Simulation summary

Formula & Space group & Method & Remark & Result \\
\hline
P63/mmc Mo2GaC(10-12) on P42/ncm AuBr(001) & - & r²SCAN+rVV10 & this method failed a lab check: work of separation & work of separation 0.728 J/m² \\
R-3m TlSbTe2(10-14) on F-43m CdTe(110) & - & r²SCAN+rVV10 & - & work of separation 0.400 J/m²; shortest distance across 2.91 Å; interface dipole -0.380 eV \\
TiP (20$\bar{2}$1) & P6$_{3}$/mmc & r2SCAN meta-GGA & - & surface energy 1.51 J/m² \\
SiO$_{2}$ with an OsPt metal gate & - & r²SCAN with HSE06 band edges & a learned potential made the glass; doubtful & hole barrier 4.51 eV \\
interface of GeSn (Sn fraction 0.125) with Si$_{0.625}$Ge$_{0.28125}$Sn$_{0.09375}$, pseudomorphic on Si$_{0.5}$Ge$_{0.5}$(001) & - & HSE06+SOC & - & hole barrier from the first layer into the second 0.699 eV \\
W(111) (Im$\bar{3}$m)/AlGaAs$_{2}$(100) (P$\bar{4}$m2) [zincblende (110)] junction, lattice match 4 & - & r²SCAN+rVV10 & this method failed a lab check: work of separation & work of separation 2.97 J/m² \\
CdZnTe$_{2}$(100) (P$\bar{4}$m2) [zincblende (110)]/CsH(100) (Fm$\bar{3}$m) heterojunction, lattice match 4 & - & r²SCAN+rVV10 with HSE06 band edges & - & valence offset (film less substrate) -0.292 eV; conduction offset (film less substrate) -1.98 eV \\
Mo(111) (Im$\bar{3}$m)/La(0001) (P6$_{3}$/mmc) junction & - & r²SCAN+rVV10 & - & work of separation 2.98 J/m²; shortest distance across 2.60 Å; contact potential 0.580 eV \\
Rh$_{2}$Si/InP(001) Schottky contact & - & r2SCAN meta-GGA & - & interface energy 0.662 J/m² \\
Pnma Ca3AsN(110) on I41/amd ZrSiO4(100) & - & r²SCAN+rVV10 & - & work of separation 1.02 J/m²; shortest distance across 2.37 Å; interface dipole -1.10 eV \\
SiSe & Cmc2$_{1}$ & r²SCAN+rVV10 & - & magnetic moment 0.00 μB per atom \\
P63/mmc Be(10-10) on I4/mmm Ca4As2O(001), fit 2 & - & r²SCAN+rVV10 with HSE06 band edges & this method failed a lab check: a barrier's change between two metals on one substrate & electron barrier 0.783 eV; hole barrier 1.08 eV \\